Computed values

Q: What does r²SCAN molecular dynamics give for the recoil ejection of HfF from the surface of fluorinated monoclinic HfO2(001), with 7.6 bridging F per nm² (kick along the outward normal to the group HfF as a whole with ligands that it shared with its neighbours, which has 4 Hf-O, 1 Hf-F and 1 F-Hf bonds to the surface and whose Hf lies 1.13 Å below the highest atom, 1.06 nm² cell at 0 K) (remark: not checked against measurements)?
A: The outward kinetic energy left to the HfF2O once it has escaped (estimated after a recoil of 17.55 eV) is 3.53 eV and the outward kinetic energy left to the HfF2O once it has escaped (estimated after a recoil of 29.25 eV) is 14.42 eV.

Q: What does ωB97M-V//ωB97X-D3(BJ) give for the process e⁻ + CuCl(NH₃) → CuCl⁻ + NH₃ (DEA, gas phase) (remark: not checked against measurements)?
A: The thermochemical threshold energy at 0 K is 0.45 eV.

Q: What does r²SCAN+rVV10//rev-vdW-DF2 give for the reaction Rh(acac)(CO)* → Rh(acac)* + CO* on Si-terminated MnP-type RhSi(011) (axes b < a < c) (acac: acetylacetonate) (remark: this method puts whole depositions too far uphill)?
A: The reaction energy (each species adsorbed separately) is 0.09 eV.

Q: What does DD-r²SCAN give for S on O's site in bixbyite In2O3 (space group Ia-3) (net spin 1 μB at charge +1 and 0 μB at charge 0) (remark: one charge is never the lowest (negative U))?
A: The mass-weighted displacement ΔQ between the charge states (+1/0) is 3.49 amu^½ Å and the largest displacement of an atom between the charge states (+1/0) is 0.34 Å.

Task: estimate the DFT (r2SCAN) result for an In atom (bonded to 5 O; 3.57 Å from the defect) at an O vacancy holding one H (charge -1; as H on metal; the missing O was bonded to 2 In and 1 Ga; nearest metals In at 1.7 Å, In at 1.8 Å, In at 2.1 Å, In at 3.0 Å and In at 3.6 Å) in In-Ga-Zn oxide (amorphous, 4:1:1 metal atomic ratio) (remark: such values missed their lab check, which had only other elements; a learned potential made the glass; it may ionize in a larger cell; metals trap two of the electrons, and in HSE06 such forms are almost never as stable as charge +1).
Answer: quadrupole coupling C_Q of ¹¹⁵In 209 MHz and field-gradient asymmetry η 0.70

Q: What does harmonic transition-state theory on r²SCAN+rVV10//rev-vdW-DF2 give for the reaction of adsorbed AlF with adsorbed H to form adsorbed Al and adsorbed HF on Al-terminated Al₃Ta(110) (remark: the same calculation in rev-vdW-DF2 missed its lab check on barriers; a lower path, on which other bonds change too, may exist)?
A: The log10 of the forward rate constant in s⁻¹ (200 °C, per site at unit coverages) is -3.4, the log10 of the forward rate constant in s⁻¹ (300 °C, per site at unit coverages) is -0.6, the log10 of the forward rate constant in s⁻¹ (400 °C, per site at unit coverages) is 1.5 and the log10 of the backward rate constant in s⁻¹ (300 °C, per site at unit coverages) is 9.4.

Q: What does DFT (r2SCAN) give for a Zn atom (bonded to 4 O; 2.50 Å from the defect) at interstitial H (charge +1; as a hydroxyl; nearest metals Ga at 2.5 Å, Zn at 2.5 Å, In at 3.0 Å, Ga at 3.4 Å and In at 3.4 Å) in In-Ga-Zn oxide (amorphous, 1:4:1 metal atomic ratio) (remark: not checked against measurements; a learned potential made the glass; without the cell's charged background, about 0.2 eV higher per unit of positive charge; with the core hole its sign may differ)?
A: The initial-state Zn 1s binding-energy shift (relative to its element's mean in the defect-free film) is 0.59 eV and the initial-state Zn 1s binding-energy shift (relative to the same atom without the defect) is 0.12 eV.

Q: What does r²SCAN with a full core hole give for an O atom (neighbours Zn at 1.89 Å (which has 4 O), In at 2.03 Å (6 O), In at 2.18 Å (5 O)) in In-Ga-Zn oxide (amorphous, 1:3:2 metal atomic ratio) (defect-free, quenched sample 1, 1 eV broadening, energy scale calibrated to ZnO's measured peak) (remark: not checked against measurements; a learned potential made the glass)?
A: The peak cross-section of the O K-edge absorption (1st of 3 peaks) is 0.87 Mb, the peak cross-section of the O K-edge absorption (2nd of 3 peaks) is 0.78 Mb and the peak cross-section of the O K-edge absorption (3rd of 3 peaks) is 0.80 Mb.

Q: What does r²SCAN ΔSCF on r²SCAN+rVV10 geometries give for a surface Co atom (bonded to 9 Co, and to N of the adsorbate; 0.2 Å above the adsorbate-free surface's top heavy atom) beside the adsorbed product of the step aniline → NHPh* + H* (aniline dissociates at a bond to H) on adsorbate-free Co(0001) (coverage 1.19 per nm²) (remark: its lab check passed, but had no case like this; the product may have lower forms; about the mean of a spin-split line)?
A: The core-level Co 2p3/2 binding-energy shift (relative to the substrate's own line) is 0.02 eV, the initial-state part of the Co 2p3/2 shift (relative to the substrate's own line) is -0.02 eV and the final-state (screening) part of the Co 2p3/2 shift (relative to the substrate's own line) is 0.04 eV.

Q: What does r²SCAN+rVV10 give for the ligand transfer F* + CCl4 → Cl* + CFCl3, which hands Cl to a top Al atom (originally bonded to 6 F) on α-AlF3(01-12) at its sixfold site (1.92 nm² cell) (remark: the saddle may be that of another motion)?
A: The Bader charge of the reacting Al atom at the transition state is 2.65 e, the Bader charge of the reacting F atom at the transition state is -0.88 e, the Bader charge of the reacting C atom at the transition state is 0.52 e and the Bader charge of the reacting Cl atom at the transition state is -0.24 e.

Task: estimate the r²SCAN with semicore states result for a Zn atom (bonded to 5 O at 1.96 to 2.24 Å) in In-Ga-Zn oxide (amorphous, 2:1:2 metal atomic ratio) (defect-free, quenched sample 2) (remark: such values missed their lab check; a learned potential made the glass).
Answer: quadrupole coupling C_Q of ⁶⁷Zn -21.7 MHz

Q: What does HISS + transition-state theory with a kT/h prefactor give for oxygen vacancy near the a-SiO₂/a-InGaZnO₄ interface (5.5 Å into the amorphous SiO2 from interface 1, total charge +1, reaction: among the atoms of Si-H-Si, a step that breaks O-Si and Si-H and forms In-O, O-H and Si-Si) (remark: one path at one site in one model; a more direct path may be much lower; not checked against measurements)?
A: The log10 of the zero-point-corrected forward rate per second (at 125 °C) is -57.7, the log10 of the zero-point-corrected forward rate per second (at 400 °C) is -28.6, the log10 of the zero-point-corrected reverse rate per second (at 125 °C) is -34.3 and the log10 of the zero-point-corrected reverse rate per second (at 400 °C) is -14.8.

Q: What does detailed balance with unit sticking on optB88-vdW//rev-vdW-DF2 give for the RuO₄/Ru(101̄5) adsorption system (remark: the same calculation in rev-vdW-DF2 missed its lab check on binding energies)?
A: The log10 of the desorption rate constant in s⁻¹ (200 °C) is -52.0, the log10 of the desorption rate constant in s⁻¹ (300 °C) is -39.9 and the log10 of the desorption rate constant in s⁻¹ (400 °C) is -31.5.

Q: What does ωB97M-V/SMD//B3LYP-D4 give for the aqueous cleavage of the Si-Ge bond of Si(OSiH3)(GeH3)2-GeH3 (a cluster model of SiGe under its native oxide) by F⁻ (3 further explicit waters, etchant at 1 mol/L, associative path) (remark: this method missed its lab check; no saddle was found, so a constrained structure stands in for it)?
A: The Gibbs energy of the second transition state relative to the separated reactants (Si-Ge breaks, 25 °C) is 44.1 kJ/mol.

Task: estimate the DFT (PBEsol) result for Ir vacancy in IrAl (space group Pm-3m) (remark: the same calculation in r2SCAN missed its lab check on diffusion in compounds).
Answer: migration barrier 4.54 eV

Task: estimate the RPBE-D3//r²SCAN+rVV10 result for SiH₄ on NH₂/H-terminated Si(100)-(2×1), one of each per dimer, with the NH₂ groups all on one side of the dimer row (coverage 0.85 per nm², intact) (remark: not checked against measurements).
Answer: adsorption energy (negative if bound) -0.18 eV

Q: What does HSE06-D3(BJ)//r²SCAN+rVV10 give for the reaction Zn* + CH3COOH(g) → Zn(CH3COO)* + H* (on O) at a top Zn atom (originally bonded to 3 O) on wurtzite-type ZnO(101̄0), clean surface (1.34 nm² cell) (remark: not checked against measurements)?
A: The reaction energy of the ligand's uptake is -2.33 eV.

Q: What does PBE0-D3(BJ) on r²SCAN+rVV10 geometries give for one He atom in amorphous SiO2 of ordinary density, built by bond switching (at one cell's bottleneck, in a ring of 9 Si and 9 O atoms, centred 2.1 Å from the nearest atom of the undisturbed glass, closest contact He to O 2.32 Å) (remark: the same calculation in r2SCAN+rVV10 missed its lab check on average over such films; the glass is a bond-switching model)?
A: The barrier to permeation (highest point of the easiest path through the glass, relative to the free gas) is 0.25 eV and the barrier to diffusion (highest point of the easiest path through the glass, relative to the lowest site) is 0.31 eV.

Task: estimate the r²SCAN+rVV10 result for the reaction Al(CH3)3(g) → Al(CH3)2* + CH3* (dissociative adsorption) at two atoms of one trimer (bare As and bare As) on (111)B-oriented GaAs with a clean 2×2 surface (1.66 nm² cell).
Answer: length of the new Al-As bond in the product 2.52 Å and length of the new C-As bond in the product 1.96 Å

Task: estimate the CCSD(T)//PBE0-D3(BJ) result for the gas-phase reaction GeH2Cl2 → GeH2Cl + Cl.
Answer: bond dissociation enthalpy at 298 K 395.6 kJ/mol

Task: estimate the rev-vdW-DF2 result for the reaction Co(PF3)4* → Co(PF3)3* + PF3* on Co/Si-terminated CoSi(100) (remark: this method missed its lab check; the path may rise further; only an estimate, as no saddle converged).
Answer: activation barrier from the adsorbed reactant 0.22 eV

Q: What does DFT (PBEsol) give for Al-substituted rutile TiO₂ (8-f.u. supercell, 2 Al_Ti, 1 oxygen vacancy) (lowest arrangement found, (001) film clamped to the lattice of RuO2, space group Cm, the ideal rutile cell's axes a ≤ b, single domain at 0 K and fixed strain) (remark: the same calculation in r2SCAN+rVV10 missed its lab check; undoped rutile TiO2 comes out much too soft)?
A: The lowest principal static permittivity is 28.8, the middle principal static permittivity is 33.3 and the highest principal static permittivity is 72.9.

Task: estimate the PBEsol on r²SCAN+rVV10 geometries result for the 180° DW on (213̄0) in wurtzite-type Al₀.₀₈₃Ga₀.₉₁₇N (an IDB* with a kink every 2½ cells, whose step moves those kinks, one random arrangement of 216 sites) (remark: not checked against measurements).
Answer: wall energy 358 mJ/m²

Q: What does binary-encounter-Bethe (BEB) theory on Hartree-Fock orbitals with an ωB97M-V threshold give for gaseous Nb(NtBu)H (name: (tert-butylimido)hydridoniobium) (remark: not checked against measurements; Hartree-Fock's electronic state may differ from DFT's)?
A: The total electron-impact ionization cross section at 8 eV is 0.296 Å², the total electron-impact ionization cross section at 10 eV is 0.830 Å², the total electron-impact ionization cross section at 12 eV is 1.86 Å², the total electron-impact ionization cross section at 15 eV is 3.96 Å², the total electron-impact ionization cross section at 20 eV is 8.14 Å² and the total electron-impact ionization cross section at 30 eV is 13.7 Å².

Task: estimate the HSE06 on r²SCAN geometries result for an O atom (bonded to 2 Ga and 2 Zn; 2.63 Å from the defect) at an O vacancy holding one H (charge +1; as H on metal; the missing O was bonded to 1 In, 1 Ga and 2 Zn; nearest metals Ga at 1.9 Å, Zn at 2.0 Å, Zn at 2.4 Å, In at 2.8 Å and Zn at 3.6 Å) in amorphous In-Ga-Zn oxide (In:Ga:Zn = 1:3:6) (remark: such values missed their lab check; a learned potential made the glass).
Answer: quadrupole coupling C_Q of ¹⁷O -3.27 MHz

Q: What does rev-vdW-DF2 give for C₂H₄ adsorbed on Ir(211) (1.09 nm² cell) (remark: lies above a mixture of thinner and denser layers in rev-vdW-DF2)?
A: The mean adsorption energy per adsorbate (negative if bound) (4.6 per nm²) is -1.62 eV.

Task: estimate the DFT (r2SCAN) result for wurtzite ZnO with Ca on 33.3% of the cation sites (stress-free, one quasi-random Zn32Ca16O48 cell, single domain) (remark: the same calculation in r2SCAN+rVV10 missed its lab check).
Answer: piezoelectric constant d33 46.1 pm/V, piezoelectric constant d31 -19.1 pm/V, piezoelectric constant d15 -11.6 pm/V and piezoelectric constant d33,f of a clamped film (along c) 15.26 pm/V

Task: estimate the ωB97M-V/SMD//B3LYP-D4 with no outer waters result for the reaction [Cr(NH₃)(H₂O)₅]³⁺ + NH₃ ⇌ [Cr(NH₃)₂(H₂O)₄]³⁺ + H₂O in aqueous solution (remark: this method missed its lab check; the method's mean absolute error on like measurements is 8.1 log units).
Answer: log10 of the binding constant at 25 °C 7.1 and standard Gibbs energy of reaction at 25 °C -40.3 kJ/mol

Q: What does DFT (r2SCAN) give for interstitial oxygen in amorphous indium gallium oxide (In:Ga = 1:5) (at a site where it rests at charge 0 as a peroxide ion, with O bonded to Ga at 1.88 Å, In at 2.13 Å, and O bonded to Ga at 1.96 Å, Ga at 1.98 Å, Fermi level at the conduction band minimum, against ½O2) (remark: a learned potential made the glass; not checked against measurements, and a related check on crystals missed; one site in one model)?
A: The formation energy (charge 0) is 0.81 eV and the formation energy (charge -2) is -1.37 eV.

Task: estimate the r²SCAN+rVV10//rev-vdW-DF2 result for the dissociation of adsorbed SiCl₂OH into adsorbed SiClOH and adsorbed Cl on the Ru/Si-terminated (110) surface of CsCl-type RuSi (remark: not checked against measurements).
Answer: reaction energy (each species adsorbed separately) 0.50 eV

Task: estimate the DFT (r2SCAN) result for an O atom (bonded to 1 In and 2 Ga; 2.26 Å from the defect) at an O vacancy (charge 0; the missing O was bonded to 1 In, 1 Ga and 2 Zn; nearest metals Ga at 1.5 Å, Zn at 1.8 Å, In at 2.3 Å, Zn at 2.6 Å and Ga at 3.4 Å) in amorphous InGaZnO4 (cooled at 270 K/ps) (remark: not checked against measurements; a learned potential made the glass; the structure isn't a minimum in HSE06; includes a lasting rearrangement of the glass; with the core hole its sign may differ).
Answer: initial-state O 1s binding-energy shift (relative to its element's mean in the defect-free film) -0.10 eV and initial-state O 1s binding-energy shift (relative to the same atom without the defect) 0.10 eV

Task: estimate the ωB97X-D3(BJ) result for gaseous Ge(iPr)Cl3⁻ (doublet, anion of: trichloro(isopropyl)germane).
Answer: Ge-C distance (center to ligand) 1.988 Å, shortest Ge-Cl distance (center to ligand) 2.233 Å, longest Ge-Cl distance (center to ligand) 2.393 Å, smallest C-Ge-Cl angle 95 degrees, largest C-Ge-Cl angle 102 degrees and smallest Cl-Ge-Cl angle 101 degrees